DFT results

With r2SCAN+rVV10, we obtain for the reaction MoO2Cl2 → MoO2Cl* + Cl* (dissociative adsorption) on bare bixbyite In2O3(111) (cell cross-section 1.78 nm² parallel to the surface) (remark: not checked against measurements) a precursor-state adsorption energy before reaction (negative = bound) of -1.88 eV, a reaction energy with the separated reactants as the zero of energy, to the product of -2.72 eV and a ΔE_rxn from the separated reactants to the product, at the most favourable site found of -3.22 eV.
With ωB97M-V//r2SCAN+rVV10, we obtain for the reaction Ti* + ZrCl4(g) → [1 Zr in Ti's place]* + TiCl4(g) at a top Ti atom (originally bonded to 5 O) on bare rutile-phase TiO2(110) slab (simulation cell with a 1.15 nm² cross-section parallel to the surface) (remark: not checked against measurements; sensitive to the slab's thickness) a ΔE_conv of 0.08 eV.
With ωB97M(2)//PBE0-D3(BJ), we obtain for the gas-phase reaction Ti(iBu)4 → TiH(iBu)3 + Me2C=CH2 (remark: not checked against measurements) an enthalpy change of the reaction at 298 K of 118.6 kJ mol⁻¹.
With r2SCAN+rVV10, we obtain for a surface Si atom (bonded to 3 Si, and to C of the adsorbate; 1.9 Å below the adsorbate-free surface's top heavy atom) beside reacted GaEt3 (split into C4H10ClGa (with Cl from the slab, with no bond to the surface) and C2H5 (on Si)) on Si(100)-(2×1) with two Cl atoms per dimer, one at each end (surface coverage 0.85 nm⁻²) (remark: other products may be lower) a length of the shortest silicon–silicon bond of 2.37 Å, a longest Si-Si bond distance of 2.40 Å and a Si–C bond length to the adsorbate of 1.88 Å.
With HSE06-D3(BJ)//r2SCAN+rVV10, we obtain for the reaction Ga* + 3 F* + 2 SiCl4(g) → GaFCl2(g) + 2 SiFCl3(g) at the added Ga atom (originally bonded to 6 F) on GaF3(01-12) with a single extra GaF3 formula unit (simulation cell with a 2.01 nm² cross-section parallel to the surface) (remark: r2SCAN+rVV10 missed its lab check on which materials etch) a total reaction energy per atom removed of 0.70 eV.
With HSE06 on r2SCAN geometries, we obtain for a Zn atom (bonded to 4 O; 2.27 Å from the defect) at an O vacancy (charge +2; the missing O was bonded to 2 In and 1 Zn; nearest metals In at 2.2 Å, Zn at 2.3 Å, In at 2.4 Å, Ga at 3.2 Å and In at 3.5 Å) in low-density amorphous InGaZnO4 (4.75 g/cm³) (remark: such values missed their lab check; a learned potential made the glass; includes a lasting rearrangement of the glass) a ⁶⁷Zn quadrupole coupling C_Q (eQV_zz/h) of 43.0 MHz.
With ωB97X-D3(BJ), we obtain for gaseous ReOF4⁻ (singlet, anion of: tetrafluorooxorhenium) a Re–O interatomic distance of 1.660 Å, a centre-to-ligand Re–F distance of 1.932 Å, a smallest F–Re–F valence angle of 83 °, a maximum F-Re-F angle of 138 ° and a F–Re–O angle of 111 °.
With optB88-vdW//rev-vdW-DF2, we obtain for the reaction MoHCp2* → MoH(Cp)* + (Cp)* on Si-terminated tetragonal MoSi2(112) (remark: this method puts whole depositions too far uphill; the surface itself rearranges) a ΔE of reaction with adsorbates at infinite separation of -1.36 eV.
Calculations on the gas-phase dissociation Nb(NtBu)Cl → NbCl + NtBu with r2SCAN-D4//ωB97X-D3(BJ) (remark: not checked against measurements) yield a bond dissociation energy D_0 of 5.30 eV.
With ωB97M-V/C-PCM//B3LYP-D4, we obtain for the NH3-aided aqueous reaction of water with the SiGe model cluster Si(GeH3)(OH)2-GeH3 that breaks the Si–Ge bond (3 extra explicit H2O, [etchant] = 1 M, associative pathway) (remark: this method missed its lab check) a Gibbs energy change ΔG for forming the prereaction complex from the separated reactants at 25 °C of 15.6 kJ mol⁻¹, a ΔG(INT1, adduct) at 25 °C relative to separated reactants of 54.0 kJ mol⁻¹, a relative free energy of the bond-cleaved second intermediate bearing a new group on its center (25 °C, sum of isolated reactants set to zero) of -1.7 kJ mol⁻¹, a Gibbs free energy of TS3 (H transfer) relative to the separated reactants at 25 °C of 10.6 kJ mol⁻¹ and a G(product complex) − G(separated reactants) at 25 °C of -67.0 kJ mol⁻¹.
Calculations on gaseous CH3CH(CH)CH3 with ωB97M-V//ωB97X-D3(BJ) (remark: not checked against measurements) yield an EA (adiabatic) of 0.63 eV.
With r2SCAN meta-GGA, we obtain for an O_C center in 4H-silicon carbide (4H polytype, 0 charge state, C site with 4 Si neighbors at 1.89 Å) (remark: such values missed their lab check; the frozen core may make Si's shifts 10 to 20% too large) an initial-state chemical shift of the Si 2p binding energy with respect to the defect-free host, averaged over 2 atoms located 1.7 Å from the center of the defect of 0.50 eV, a Si 2p binding energy shift from the defect-free crystal in the initial-state approximation, for one atom 2.4 Å from the defect centre (lower value of 2 site types at this distance) of 0.01 eV, an initial-state Si 2p core-level binding energy shift relative to the pristine crystal for an atom 2.4 Å from the defect center (higher value of 2 inequivalent site types at that distance) of 0.07 eV, an initial-state chemical shift of the Si 2p binding energy with respect to the defect-free host, averaged over 2 atoms located 3.0 Å from the center of the defect of 0.06 eV, a ΔE_B(Si 2p) w.r.t. perfect bulk (initial-state approx., 1 atom, 3.4 Å from defect center) of 0.02 eV and a ΔE_B(Si 2p) w.r.t. perfect bulk (initial-state approx., 1 atom, 4.4 Å from defect center) of 0.11 eV.
With r2SCAN+rVV10, we obtain for cleavage along the (10-10) plane of C (carbon) [P63/mmc] (graphitic phase, cleaved through an atomic plane whose atoms are divided between the two surfaces) (remark: not checked against measurements; r2SCAN probably overstates the clean faces' magnetism; this cut was chosen for its relaxed work, and a flat one may break fewer bonds) a rigid decohesion energy (sum over both surfaces, no relaxation) of 11.85 J/m^2, a maximum traction under rigid separation of 112.6 GPa, a displacement jump at peak traction of 0.45 Å and a rigid decohesion energy per bond crossing the cleavage plane of 6.05 eV.
With r2SCAN-D4/SMD//B3LYP-D4, we obtain for the aqueous cleavage of the Ge-Ge bond of GeH3-GeH3 (a cluster model of germanium) by HF (3 additional explicit water molecules, 1 M etchant, direct pathway without adduct formation) (remark: this method missed its lab check; the change with temperature is unreliable; ωB97M-V's barriers for Ge and SiGe are far above those from measured etch rates) a decadic logarithm of the Eyring–Polanyi rate per bond in s⁻¹ at 80 °C with etchant at 1 mol dm⁻³ of -10.4.
Calculations on 1-octanethiol adsorbed on bare Ru(0001) (1.57 nm² cell) with r2SCAN+rVV10 (remark: crowded by its periodic images) yield a change in the cell's dipole moment on adsorption (positive if its positive end points outward) of 1.01 e Å, a change in work function upon adsorption of -1.17 eV, a ΔE_ZPE of adsorption of -0.08 eV and a harmonic-limit adsorption entropy at 250 °C, 1 bar of -233 J/(mol K).
With r2SCAN-D4//ωB97X-D3(BJ), we obtain for the gas-phase ion-pair formation e⁻ + Et2S → CH3CH2S⁻ + C2H5⁺ + e⁻ (parent molecule: diethyl sulfide) (remark: not checked against measurements) a thermodynamic threshold (T = 0 K) of 9.26 eV.